Computed values

At the MS-B86bl level, RhTa₃ (Pm-3n, no. 223) shows a N(E) within ~0.4 eV of E_F of 0.641 states/eV per atom.
At the WC level, CoFeNi₂ (P4/mmm, no. 123) shows a N(E) within ~0.4 eV of E_F of 0.807 states/eV per atom, a spin polarization around the Fermi energy of -48.68 % and a largest single-site spin moment (m_max) of 2.680 μ_B.
According to WC, Rh₃Ti₂Zn₃ (R-3m, no. 166) (periodic 1/1 multilayer) has a N(E) within ~0.4 eV of E_F of 0.870 states/eV per atom.
According to optPBE-vdW, La₂Lu₂OSi₂ (I4/mmm, no. 139) has a N(E) within ~0.4 eV of E_F of 0.748 states/eV per atom.
At the HSE06 level, AuCu₂PdSn₂ (I4mm, no. 107) (periodic 1/1 multilayer) shows a N(E) within ~0.4 eV of E_F of 0.260 states/eV per atom.
According to PBEsol+SOC, P₂ScSm (R-3m, no. 166) has a N(E) within ~0.4 eV of E_F of 1.897 states/eV per atom, a largest single-site spin moment (m_max) of 5.150 μ_B and a max. abs. orbital moment on a single atom of 2.156 μ_B.
According to r2SCAN, AuNi₂Pd₃ (Cmmm, no. 65) has a N(E) within ~0.4 eV of E_F of 1.069 states/eV per atom, a spin polarization around the Fermi energy of -65.09 % and a largest single-site spin moment (m_max) of 0.917 μ_B.
According to revTPSS, Co₄Si₄TiZr (P4/mmm, no. 123) (periodic 1/1 multilayer) has a N(E) within ~0.4 eV of E_F of 0.572 states/eV per atom.
According to vdW-DF-C09, Mn (P6/mmm, no. 191) has a N(E) within ~0.4 eV of E_F of 1.158 states/eV per atom.
At the PBEsol level, CoIr₄NiSi₄ (P-3m1, no. 164) (periodic 1/1 multilayer) shows a N(E) within ~0.4 eV of E_F of 0.360 states/eV per atom, a G_Hill of 102.6 GPa, an E_VRH of 269.3 GPa, a stiffness matrix element C11 of 367.4 GPa, a stiffness matrix element C12 of 188.5 GPa and a stiffness matrix element C13 of 154.4 GPa.
According to PBEsol, TiNbW2C3 (Cm) (1 + 1 superlattice) has a N(E) within ~0.4 eV of E_F of 0.322 states/eV per atom.
According to r2SCAN+SOC, FeIrRh₆ (P-6m2, no. 187) (periodic 1/1 multilayer) has a N(E) within ~0.4 eV of E_F of 1.042 states/eV per atom, a largest single-site spin moment (m_max) of 3.390 μ_B and a max. abs. orbital moment on a single atom of 0.050 μ_B.
At the HSE06 level, BPdPt (Pmn2₁, no. 31) (periodic 1/1 multilayer) shows a N(E) within ~0.4 eV of E_F of 0.210 states/eV per atom, a G_Hill of 54.63 GPa, an E_VRH of 150.7 GPa, a highest Γ-point phonon frequency of the simulation cell of 598.6 cm-1, a ν_H of 0.380 and a speed of sound (longitudinal, polycrystalline) of 4.566 km/s.
At the WC level, OSn₂Sr₆ (P-3m1, no. 164) (remark: doubtful: the average over energy may be far from the value at the Fermi level itself, and can even change the other way) shows a N(E) within ~0.4 eV of E_F of 0.330 states/eV per atom.
At the rev-vdW-DF2 level, CMo₂ (P-3m1, no. 164) shows a N(E) within ~0.4 eV of E_F of 0.540 states/eV per atom.
At the BEEF-vdW level, δ′-NTi₂ shows a N(E) within ~0.4 eV of E_F of 0.531 states/eV per atom.
At the LDA level, Ba₂CoFeLa₄ (R3m, no. 160) (periodic 1/1 multilayer) shows a N(E) within ~0.4 eV of E_F of 1.181 states/eV per atom.
At the OFR2 level, AuY₂Zn (Pmma, no. 51) shows a N(E) within ~0.4 eV of E_F of 0.702 states/eV per atom.
According to r2SCAN+SOC, Ba₂BiN₆Sc (P4/mmm, no. 123) (periodic 1/1 multilayer) has a N(E) within ~0.4 eV of E_F of 1.000 states/eV per atom.
According to r2SCAN+rVV10, Se₂Ta (R-3m, no. 166) has a N(E) within ~0.4 eV of E_F of 0.469 states/eV per atom.
At the HSE06 level, B11 TiAu (P4/nmm) shows a N(E) within ~0.4 eV of E_F of 0.385 states/eV per atom.
According to GAM, WNi3 (P4/mmm) has a N(E) within ~0.4 eV of E_F of 1.573 states/eV per atom.
At the HISS level, ScCoBC (Pmm2) (1 + 1 superlattice) shows a N(E) within ~0.4 eV of E_F of 0.279 states/eV per atom.
At the HSE06 level, B₂Ga₂P₃Sb (P3m1, no. 156) shows a N(E) within ~0.4 eV of E_F of 0.157 states/eV per atom.